RuO4* dissociation to RuO3* + O* on O/Ru(0001) with an initial coverage of 9.8 O atoms/nm², 1.02 nm² cell / r2SCAN+rVV10//rev-vdW-DF2 (remark: the same calculation in rev-vdW-DF2 missed its lab check on clean surfaces' barriers; the saddle has no imaginary mode on a rigid slab; the layer rearranges into a higher form than its reference, and a lower one may exist) / ETS − EIS, with the adsorbed reactant as initial state: 0.10 eV / reverse reaction barrier with respect to separately adsorbed products: 1.22 eV / Ea,app (from the gas-phase reactant): -2.90 eV
dissociation of adsorbed BHF into adsorbed BF and H on Mo(110) / RPBE//rev-vdW-DF2 / ETS − EIS, with the adsorbed reactant as initial state: 0.07 eV